{"formula": "orthorhombic LaTiO3", "sg": "Pnma", "xc": "r²SCAN+U", "bulk modulus B0 [GPa]": 168}
{"formula": "Mg2NiSi2", "sg": "C2/m", "xc": "DFT (r2SCAN)", "bulk modulus B0 [GPa]": 96}
{"formula": "Ag4Zn7Al", "sg": "Cm", "xc": "DFT (r2SCAN)", "bulk modulus B0 [GPa]": 96}
{"formula": "Pd2ZnIn2", "sg": "P-3m1", "xc": "DFT (r2SCAN)", "bulk modulus B0 [GPa]": 112}
{"formula": "C32H28Co3N6O10", "sg": "P-1", "xc": "r²SCAN+rVV10", "bulk modulus B0 [GPa]": 23}
{"formula": "Ba3SrAs2N", "sg": "Immm", "xc": "r²SCAN+rVV10", "bulk modulus B0 [GPa]": 40}
{"formula": "Mg5In", "sg": "Amm2", "xc": "DFT (r2SCAN)", "bulk modulus B0 [GPa]": 42}
{"formula": "Ba4SiP4", "sg": "P4_2/nmc", "xc": "r²SCAN+rVV10", "bulk modulus B0 [GPa]": 44}
{"formula": "Ca4MgTe5", "sg": "R-3m", "xc": "r²SCAN+rVV10", "bulk modulus B0 [GPa]": 43}
{"formula": "Ca2ZnSi", "sg": "P2_1/m", "xc": "DFT (r2SCAN)", "bulk modulus B0 [GPa]": 45}
{"formula": "Sm2As4O9", "sg": "P-1", "xc": "DFT (r2SCAN)", "bulk modulus B0 [GPa]": 38}
{"formula": "C18H20Cl6N2O2Pt", "sg": "P-1", "xc": "r²SCAN+rVV10", "bulk modulus B0 [GPa]": 14}
{"formula": "TaFe2", "sg": "Fd-3m", "xc": "DFT (r2SCAN)", "bulk modulus B0 [GPa]": 200}
{"formula": "YAgO2", "sg": "R-3m", "xc": "DFT (r2SCAN)", "bulk modulus B0 [GPa]": 116}
{"formula": "Cs3TlBi2", "sg": "Ibam", "xc": "r²SCAN+rVV10", "bulk modulus B0 [GPa]": 11}
{"formula": "Rh3PdGe2", "sg": "Pmc21", "xc": "DFT (r2SCAN)", "bulk modulus B0 [GPa]": 198}
{"formula": "BaCa2Cu2Ge2", "sg": "R-3m", "xc": "DFT (r2SCAN)", "bulk modulus B0 [GPa]": 43}
{"formula": "Se2S", "sg": "C2", "xc": "r²SCAN+rVV10", "bulk modulus B0 [GPa]": 19}
{"formula": "Ti4NbNi4P4", "sg": "I4/m", "xc": "DFT (r2SCAN)", "bulk modulus B0 [GPa]": 201}
{"formula": "Zn4P6ON12", "sg": "I-43m", "xc": "DFT (r2SCAN)", "bulk modulus B0 [GPa]": 169}
{"formula": "PtGeS4", "sg": "C2/m", "xc": "r²SCAN+rVV10", "bulk modulus B0 [GPa]": 47}
{"formula": "Ta2NbS6", "sg": "C2/m", "xc": "r²SCAN+rVV10", "bulk modulus B0 [GPa]": 46}
{"formula": "Zr2SnSb3", "sg": "P-4m2", "xc": "DFT (r2SCAN)", "bulk modulus B0 [GPa]": 91}
{"formula": "ZrNiAl5", "sg": "P4/mmm", "xc": "DFT (r2SCAN)", "bulk modulus B0 [GPa]": 117}